First-principles data

Compound	Case	Theory	Remark	Result
loss of one H atom from adsorbed HCOOH to the Mo(321) surface, leaving COOH* and H*, at a chlorine precoverage of 7.2 atoms per nm²	supercell area of 1.11 nm²	rev-vdW-DF2	not checked against measurements; the layer rearranges into a higher form than its reference, and a lower one may exist	reaction energy with each species adsorbed separately -0.56 eV
ligand loss from adsorbed Al(CH3CH(CH2)CH3)3I to adsorbed Al(CH3CH(CH2)CH3)2I plus adsorbed CH3CH(CH2)CH3 on D0₂₃ ZrAl3(110) with Al termination	-	r²SCAN+rVV10//rev-vdW-DF2	this method puts whole depositions too far uphill; an adsorbate has partly split	reaction energy with each species adsorbed separately -0.43 eV
otherwise clean GaAs(001) with the c(4×4)α reconstruction	reaction C2H5* + H* → C2H6(g) (recombinative desorption) at the two atoms of one dimer (Ga-C2H5 and As-H), dimer in the middle position of its block, in-plane cell area 1.28 nm²	r²SCAN+rVV10	not checked against measurements; the surface rearranged as it relaxed	ΔE to the non-interacting products (reaction energy) -0.17 eV; ΔE_rxn (adsorbed products, before desorption) -0.45 eV; ΔE_des of the gaseous product 0.27 eV
the reaction Hf(CH3)(NH3)Cp2* → Hf(NH3)Cp2* + CH3* on Hf/N-terminated HfN(100)	-	r²SCAN+rVV10//rev-vdW-DF2	this method puts whole depositions too far uphill	reaction energy with each species adsorbed separately -1.61 eV
CH3OH* → CH3* + OH* on the Rh(111) surface with 1.9 (Cp) nm⁻² preadsorbed	supercell area of 1.57 nm²	r²SCAN+rVV10//rev-vdW-DF2	not checked against measurements; the slab's lower magnetic state isn't used	reaction energy with each species adsorbed separately -0.38 eV
(110) RuAl with 6.0 Cl nm⁻² on its terrace	etch step *RuCl + *Cl → RuCl2(g) (the Ru is an adatom, and takes Cl from the terrace), 1.00 nm² supercell	RPBE//r²SCAN+rVV10	not checked against measurements; its electronic state is in doubt; r2SCAN+rVV10's magnetism here may be an artefact	surface reaction energy before product desorption 0.22 eV; reaction energy to the most stable adsorbed product state found 0.05 eV
the reaction HCOOH* → HCOO* + H* on Ru(0001) precovered with 2.9 tmm per nm²	1.02 nm² cell, tmm: trimethylenemethane	r²SCAN+rVV10//rev-vdW-DF2	not checked against measurements	reaction energy with each species adsorbed separately -0.99 eV
β-phase Si3N4(0001) at coverages of 6.0 NH2 nm⁻² and 6.0 NH nm⁻²	reaction N-Si(SiCl3)Cl2* + NH2 → N-Si(SiCl3)Cl(NH2)* + Cl (ligand's substitution by a radical; following N-H* + Si2Cl6 → N-Si(SiCl3)Cl2* + HCl; the grafted Si is bonded to one NH of the surface; SiCl3 = trichlorosilyl), cell area 1.50 nm²	rev-vdW-DF2//r²SCAN+rVV10	not checked against measurements	E(separated products) − E(separated reactants) 0.00 eV